First-principles data

When NiPdPtRu (Pmmm, no. 47) (at the lattice parameters of FePtPdNi) is calculated with GGA-PBEsol, the average nearest-neighbor distance ⟨d_NN⟩ is 2.619 angstrom and the mean bond length between the Ru site and its 12 nearest neighbours is 2.644 angstrom.